Simulation summary

LDA run on ZrSe2 (space group P-3m1) finished: C44 = 21.98 GPa
PBE+D3(BJ) run on ordered InP0.5As0.25Sb0.25 (space group P-42m) (remark: doubtful) finished: C44 = 30.66 GPa, Poisson's ratio (Voigt–Reuss–Hill average) = 0.317, Vickers hardness (empirical model) = 3.367 GPa, polycrystalline longitudinal sound velocity = 4.031 km s⁻¹, polycrystalline transverse sound velocity = 2.085 km s⁻¹, θ_D from elastic constants = 226.1 K
EAM (force field) run on AgAl2Cu (space group R3m) finished: C44 = 32.32 GPa, Poisson's ratio (Voigt–Reuss–Hill average) = 0.355, polycrystalline longitudinal sound velocity = 5.127 km s⁻¹, polycrystalline transverse sound velocity = 2.431 km s⁻¹, θ_D from elastic constants = 325.4 K
PET-OMAD-S+D3(BJ) (machine-learned potential) run on In2Ga2SSe3 (space group R3m) finished: C44 = 5.95 GPa
PBE run on wurtzite gallium(III) antimonide (remark: doubtful) finished: C44 = 23.22 GPa, Poisson's ratio (Voigt–Reuss–Hill average) = 0.252, Vickers hardness (empirical model) = 4.059 GPa, polycrystalline longitudinal sound velocity = 3.909 km s⁻¹, polycrystalline transverse sound velocity = 2.252 km s⁻¹, θ_D from elastic constants = 239.6 K; vs experiment: GaSb (F-43m): Knoop hardness = 448 kgf/mm² (single crystal), longitudinal speed of sound = 4.3 km/s, transverse speed of sound = 2.52 km/s, Debye temperature = 265 K (bulk value); GaSb (sphalerite, F-43m): Poisson's ratio = 0.3
PET-OMat-S (machine-learned potential) run on AgINiP (space group R3m) finished: C44 = 1.92 GPa, Poisson's ratio (Voigt–Reuss–Hill average) = 0.430
MACE-MPA-0 (machine-learned potential) run on Zr5CN4 (space group I4/m) finished: C44 = 131.4 GPa, Poisson's ratio (Voigt–Reuss–Hill average) = 0.245, polycrystalline longitudinal sound velocity = 7.938 km s⁻¹, polycrystalline transverse sound velocity = 4.611 km s⁻¹, θ_D from elastic constants = 658.7 K
PET-OMat-S+D3(BJ) (machine-learned potential) run on ordered AlP0.5As0.5 (space group R3m), on the lattice of Ga2PAs finished: C44 = 37.53 GPa, Poisson's ratio (Voigt–Reuss–Hill average) = 0.274, polycrystalline longitudinal sound velocity = 6.668 km s⁻¹, polycrystalline transverse sound velocity = 3.720 km s⁻¹, θ_D from elastic constants = 443.3 K